Calculated properties

Q: What does r2SCAN meta-GGA give for an O atom (bonded to 3 Ga and 1 Zn at 1.89 to 2.41 Å) in a-GaZnO (Ga:Zn = 2:1) (defect-free, quenched sample 7) (remark: such values missed their lab check; a learned potential made the glass)?
A: The ¹⁷O quadrupole coupling constant (C_Q) is 3.44 MHz and the electric field gradient asymmetry parameter is 0.54.

Task: estimate the r2SCAN meta-GGA result for an O atom (bonded to 3 Ga at 1.94 to 1.97 Å) in amorphous Ga-Zn oxide (Ga:Zn = 5:1) (defect-free, quenched sample 6) (remark: such values missed their lab check; a learned potential made the glass).
Answer: ¹⁷O quadrupole coupling constant (C_Q) 3.07 MHz and electric field gradient asymmetry parameter 0.71

Q: What does r2SCAN meta-GGA give for an O atom (bonded to 2 In and 2 Zn; 2.61 Å from the defect) at interstitial H (charge -1; as H on metal; nearest metals Zn at 1.6 Å, Zn at 1.8 Å, Ga at 2.5 Å, Zn at 3.1 Å and In at 3.2 Å) in amorphous multicomponent oxide with In, Ga and Zn cations in a mole ratio of 1:3:6 (remark: such values missed their lab check; a learned potential made the glass; usually not the lowest form at this charge; the sign means little, as η is near 1)?
A: The ¹⁷O quadrupole coupling constant (C_Q) is -2.53 MHz and the electric field gradient asymmetry parameter is 0.96.

Task: estimate the r2SCAN meta-GGA result for an O atom (bonded to 3 In and 1 Zn; 3.88 Å from the defect) at an O vacancy with one H 3.6 Å away (charge -1; as H on metal; the missing O was bonded to 3 In; the metals nearest to the vacant site are Ga at 1.7 Å, In at 1.7 Å, In at 2.3 Å, In at 3.1 Å and In at 3.1 Å) in amorphous In-Ga-Zn oxide (In:Ga:Zn = 3:1:1) (remark: such values missed their lab check; a learned potential made the glass; it may ionize in a larger cell; metals trap two of the electrons, and in HSE06 such forms are almost never as stable as charge +1).
Answer: ¹⁷O quadrupole coupling constant (C_Q) -2.09 MHz and electric field gradient asymmetry parameter 0.28